DFT results

We ran PBEsol on S migration by the interstitial mechanism in InGaZnO4 (P2/m) (with its cations ordered, path: the lowest for long-range travel along one line, charge +2) (remark: a rival form or path lies close; not checked against measurements) and found that its migration volume (positive if pressure raises the barrier) is 2.4 Å³, its slope of the migration barrier with tensile biaxial strain in the (001) plane is 75 meV/% and its slope of the migration barrier with tensile strain under uniaxial stress along [100] is 33 meV/%.
We ran r²SCAN+rVV10 on Ti:Hf0.5Zr0.5O2 in the antipolar Pbca phase, 6.25 cation% Ti (ε_xx = ε_yy = -2% referred to the polar phase's (111) plane, this phase's own lowest-energy orientation, one SQS realization, Hf15Zr15Ti2O64) and found that its mean Bader charge of Ti is 2.36 e, its mean Bader charge of Hf is 2.73 e, its mean Bader charge of Zr is 2.69 e and its mean Bader charge of O is -1.34 e.
We ran r²SCAN on r²SCAN+rVV10 geometries on an N atom (in C12H29HfN3; bonded to 2 C and Hf; N-C 1.46 Å, N-Hf 2.02 Å; one of 2 alike) of the adsorbed product of the step O-Hf(NEt2)3* + H → O-Hf(NEt2)2(NEtCHMe)* + H2 (earlier: Hf(NEt2)4 binds at O-H and loses NEt2 as HNEt2) on hydroxylated α-cristobalite SiO2(101) (single silanols, 4.9 OH/nm²) (adsorption density 0.61 nm⁻²) (remark: the product may have lower forms) and found that its Bader charge of N (ground state) is -1.27 e, its Bader charge of N (with the core hole, counting its charge) is -1.20 e, its adsorbate's gain of Bader electrons with the core hole (which overstates the charge transfer) is 0.12 and its range of the initial-state N 1s shifts over the like atoms (highest less lowest) is 0.31 eV.
When D022 Al3V (D0₂₂ phase) is calculated with TASK (remark: not checked against measurements), the ballistic conductance per area (across the (001) plane) is 0.0934 ×10¹⁵ S/m², the ballistic conductance per area (across the (100) plane) is 0.0733 ×10¹⁵ S/m², the ballistic conductance per area (across the (110) plane) is 0.0712 ×10¹⁵ S/m², the ballistic conductance per area (across the (101) plane) is 0.0797 ×10¹⁵ S/m², the ballistic conductance per area (across the (111) plane) is 0.0757 ×10¹⁵ S/m² and the ballistic conductance per area (mean over all planes) is 0.0822 ×10¹⁵ S/m².
When a single adatom of Au at a step of type A (square microfacet) on Al(111) is calculated with PBEsol (remark: the same calculation in r2SCAN+rVV10 missed its lab check on metal adatoms), the adsorption energy at the step's foot, from the free atom (negative if bound) is -4.572 eV.
We ran PBEsol ΔSCF on r²SCAN+rVV10 geometries on a surface W atom (bonded to H and 10 W, and to 2 C of the adsorbate; 0.1 Å above the adsorbate-free surface's top heavy atom) beside reacted GaEt3 (split into C4H10Ga (on W) and C2H5 (on W)) on adsorbate-free W (110) facet (adsorption density 0.88 nm⁻²) (remark: its lab check passed, but had no case like this; other products may be lower) and found that its core-level W 4f7/2 binding energy (from the Fermi level, calibrated to one measured line) is 31.41 eV and its core-level W 4f7/2 binding-energy shift (relative to the substrate's own line) is 0.02 eV.
When a free-standing (110) film of 4 cation layers cut from non-polar orthorhombic (Pbcn) ZrO2 (indexed on a 5.0 × 5.6 × 5.2 Å cell, bare) is calculated with r²SCAN+rVV10 (remark: the same calculation in HSE06 missed its lab check; the Pbcn crystal isn't quite a minimum; it may have no barrier to the lower form; only metastable; the k-mesh can miss a band edge), the ionisation energy (from the bulk band edge, mean of both faces) is 6.60 eV.
When the dissociation of adsorbed AlH(CH3)F into adsorbed Al(CH3)F and H on the Al/Ir-terminated IrAl(110) surface is calculated with RPBE//rev-vdW-DF2 (remark: this method puts whole depositions too far uphill; a bond is so stretched that an adsorbate may be little more than its pieces), the reaction energy (each species adsorbed separately) is 0.06 eV.
When the band of the bend of SiH bonded to three Si (8 modes per cell) at the reacting site before the step Si-H* + MoO2Cl2 → Si-MoO2Cl* + HCl on H–Si(111) (one Si–H bond per surface Si) (1.2 nm² surface cell) is calculated with PBEsol, the harmonic wavenumber (intensity-weighted mean) is 591 cm-1.
When a 4-atom Ag cluster on Ru(0001), with a full layer of H in fcc hollows (lowest form found, unreacted with the surface) is calculated with PBEsol (remark: the same calculation in r2SCAN+rVV10 missed its lab check), the binding energy per atom against isolated adatoms (positive if bound) is 0.40 eV, the energy to detach one atom as an isolated adatom is 0.64 eV, the energy per atom relative to the bulk metal is 0.72 eV, the binding energy per atom against free atoms (positive if bound) is 2.37 eV and the energy to split into adsorbed clusters of 2 and 2 atoms is 1.09 eV.
We ran transition-state theory with Eckart tunneling on r²SCAN-D4//ωB97X-D3(BJ) on the gas-phase reaction MoOCl4 + Si(NH2)(OSiH3)3 → MoO(NH2)Cl3 + SiCl(OSiH3)3 (second reactant: a molecular model of an amino group on oxide; surface modeled: silicon oxynitride) (remark: not checked against measurements) and found that its log10 of the rate constant in cm³ molecule⁻¹ s⁻¹ (100 °C, high-pressure limit) is -22.3, its log10 of the rate constant in cm³ molecule⁻¹ s⁻¹ (200 °C, high-pressure limit) is -21.4, its log10 of the rate constant in cm³ molecule⁻¹ s⁻¹ (300 °C, high-pressure limit) is -20.7 and its log10 of the rate constant in cm³ molecule⁻¹ s⁻¹ (400 °C, high-pressure limit) is -20.3.
When an O atom (bonded to 4 In; 3.30 Å from the defect) at interstitial H (charge +1; as a hydroxyl; nearest metals Zn at 2.3 Å, Zn at 2.5 Å, Zn at 2.5 Å, In at 2.6 Å and In at 2.7 Å) in In-Ga-Zn oxide (amorphous, 3:1:2 metal atomic ratio) is calculated with r2SCAN (remark: such values missed their lab check; a learned potential made the glass; the sign means little, as η is near 1), the quadrupole coupling C_Q of ¹⁷O is 0.85 MHz and the field-gradient asymmetry η is 0.96.
We ran r2SCAN on an ordered alloy with Sn on 1 of 2 Ge sites in Ge (Fd-3m) (neutral GeSn cell of symmetry F-43m, in tension along [111], other stresses relaxed) and found that its true tensile stress (at 1% tensile strain) is 1.07 GPa, its true tensile stress (at 2.5% tensile strain) is 2.53 GPa, its true tensile stress (at 5% tensile strain) is 4.78 GPa, its true tensile stress (at 7.5% tensile strain) is 6.74 GPa, its true tensile stress (at 10% tensile strain) is 8.46 GPa and its true tensile stress (at 12.5% tensile strain) is 9.77 GPa.
We ran r²SCAN-D4//ωB97X-D3(BJ) on the dipolar dissociation (DD) channel e⁻ + WHCl → H⁻ + [WCl]⁺ + e⁻ (gas phase) (remark: not checked against measurements) and found that its thermochemical threshold energy at 0 K is 10.26 eV.
We ran ωB97M-V//ωB97X-D3(BJ) on the gas-phase dissociative electron attachment e⁻ + NiCl2(py) → NiCl2⁻ + pyridine (py: pyridine) (remark: not checked against measurements) and found that its thermochemical threshold energy at 0 K is -1.57 eV.
When a slab of hexagonal wurtzite Al0.67Sc0.33N(0001) in contact on both sides with the N-terminated surface of short-circuited WN(0001) electrodes (8 cation monolayers, alloy ordered with zigzag chains of the minor cation, misfit taken up by straining the NiAs-type WN, atomically abrupt interfaces, no domain walls) is calculated with self-consistent HSE06 on r²SCAN+rVV10 geometries (remark: not checked against measurements; an electrode reconstructed; a band edge is near the Fermi level in r2SCAN+rVV10, so carriers may spill into the film; a hybrid is unreliable in the metal), the out-of-plane electric field in the film (negative if it opposes the polarization) is 1.8 MV/cm.
We ran r²SCAN+rVV10 on one Ar atom in amorphous GeS2 network (transition state with closest guest–host pair Ar···S at 3.11 Å, in one cell's bottleneck centred 2.34 Å from the nearest atom of the glass without the guest) (remark: a learned potential made the glass; what the saddle joins is unconfirmed; the barrier is only a lower bound for its path) and found that its Bader charge of Ar is -0.03 e, its largest displacement of an atom of the glass is 0.80 Å and its strain energy of the glass is 0.52 eV.
When a surface Al atom (bonded to 6 O; 3.3 Å below the surface's top heavy atom; one of 14 alike) of hydroxylated (0001) surface of α-Al2O3 with OH coverages of 5.1 nm⁻² (terminal) and 5.1 nm⁻² (bridging) is calculated with r²SCAN ΔSCF on r²SCAN+rVV10 geometries (remark: its calibration, in a metal, may not carry over), the core-level Al 2p3/2 binding energy (from the vacuum level, calibrated to one measured line) is 79.55 eV.
We ran r2SCAN on an In atom (bonded to 4 O; to 5 O without the defect; 3.24 Å from the defect) at interstitial H (charge +1; as a hydroxyl; nearest metals In at 2.4 Å, Ga at 2.7 Å, In at 2.7 Å, In at 2.8 Å and In at 2.9 Å) in amorphous In-Ga-O with In:Ga = 3:1 (remark: such values missed their lab check, which had only other elements; a learned potential made the glass; the sign means little, as η is near 1) and found that its quadrupole coupling C_Q of ¹¹⁵In is -248 MHz and its field-gradient asymmetry η is 0.90.
When Mg-doped SrTiO3 perovskite (1 Mg replacing Sr per 4 f.u.) (stress-free, space group Pm, pseudocubic axes a ≤ b ≤ c) is calculated with PBEsol (remark: the same calculation in r2SCAN+rVV10 missed its lab check; the cell is polar, so this may be a frozen ferroelectric's response; omits the quantum motion that keeps real SrTiO3 non-polar), the soft-mode frequency along a is 97 cm-1, the soft-mode frequency along b is 95 cm-1, the soft-mode frequency along c is 158 cm-1, the soft-mode share of the ionic permittivity along a is 0.17, the soft-mode share of the ionic permittivity along b is 0.42 and the soft-mode share of the ionic permittivity along c is 0.13.
When gaseous [RhCl(CO)2]2 is calculated with PBE0-D3(BJ), the Rh-Cl distance (centre to ligand) is 2.384 Å, the Rh-C distance (centre to ligand) is 1.836 Å, the intrinsic atomic orbital charge on the central Rh is 0.38 e, the Bader charge on the central Rh is 0.60 e and the distance between the two central atoms is 3.503 Å.
When wurtzite AlN with Sc on 33.3% of the cation sites ((0001) film at -1% biaxial strain, one quasi-random Al32Sc16N48 cell) is calculated with r²SCAN+rVV10, the density is 3.416 g/cm³, the effective polar phonon frequency (perpendicular to c) is 623 cm-1 and the effective polar phonon frequency (along c) is 516 cm-1.
When the gas-phase dissociative electron attachment e⁻ + CrO2Cl → CrO2⁻ + Cl is calculated with r²SCAN-D4//ωB97X-D3(BJ) (remark: not checked against measurements; the double hybrid and the other functionals disagree), the thermochemical threshold energy at 0 K is 1.57 eV.
We ran ωB97M-V//r²SCAN+rVV10 on atomic F adsorbed on aminated monoclinic HfO2(001), with 3.8 bridging NH2 and 3.8 bridging OH per nm² (0.95/nm² coverage) (remark: not checked against measurements; the surface is metastable, as it has a lower form; a bond of the surface opens) and found that its adsorption energy (negative if bound) is -3.01 eV and its adsorption energy (against half a free F2 molecule) is -2.19 eV.